Formula, Functional, Remark, "log10 of the forward rate coefficient in s⁻¹ per surface site at 200 °C, for unit coverages of the reactants", "log10 of the forward rate coefficient in s⁻¹ per surface site at 300 °C, for unit coverages of the reactants", "log10 of the forward rate coefficient in s⁻¹ per surface site at 400 °C, for unit coverages of the reactants"
the reaction RhCp(CO)2* + O* → Rh(CO)2* + cyclo[CH(O)CHCHCHCH]* on Rh(211), harmonic transition-state theory on RPBE//rev-vdW-DF2, "a bond is so stretched that an adsorbate may be little more than its pieces; the barrier may be far too high, as the path may not begin at the reactant's lowest pose", -7.9, -4.2, -1.6